{"compound": "MoSr2O4", "space_group": "Pbca, #61", "method": "r²SCAN+U", "distance to the next valence band of its spin [eV]": 0.00}